Simulation summary

At the AM05 level, Pb₄MgS₃Se₂ (I4mm) (shear strain of +1.5% between the [100] and [001] directions) (remark: doubtful: the cells may differ in a second way, such as a distortion that only some of them made, so their differences needn't come from the stated change) shows a calculated band gap of 0.78 eV.
According to r2SCAN-L, Pt₆CdAl (P4/mmm) has a volume of 15.8 Å³ per atom.
At the r²SCAN level, KLiMnCl6 (P312) shows a lattice constant a of 6.300 Å, a density of 2.208 g/cm³ and a mean distance to the nearest neighbour of 2.403 Å.
At the PBEsol level, Al₂PAs (R3m) (biaxially strained by -1.6% in the (101̄0) plane) shows a volume of 21.2 Å³ per atom.
According to PBEsol, YFeIn (C2/m) (at 4 GPa) has a longest distance from In to its first shell of neighbours of 2.679 Å and a change in volume of -4.200 %.
At the r2SCAN+SOC level, ScVTa₂O₈ (P2) shows a net moment of 0.17 μB per atom.
According to EAM (force field), TiCuAl (Imma) has a bulk modulus of 91 GPa.
According to PBEsol, MnFePtNi₉ (P4mm) (-3.6% biaxial strain parallel to (001), zero out-of-plane strain) has a mean distance to the nearest neighbour of 2.409 Å, a shortest distance from Ni to its first shell of neighbours of 2.403 Å and a longest distance from Ni to its first shell of neighbours of 2.524 Å.
According to HSE06, Ba₂AuO₂Br (R3̄m) has a volume of 27.1 Å³ per atom.
According to PBEsol, Ag₃PSe₄ (Pmn2₁) (biaxially strained by +1.6% in the (100) plane) has a volume of 23.7 Å³ per atom.
According to MS1, Sc3As2Se (P-3m1) has a density of states within about 0.2 eV of the Fermi level of 0.273 states/eV per atom.
According to PBEsol, MgCuZn₂Se₄ (I4̄2m) (uniaxially strained by -2% along [100]) (remark: doubtful: the average over energy may be far from the value at the Fermi level itself, and can even change the other way) has a density of states within about 0.2 eV of the Fermi level of 0.596 states/eV per atom.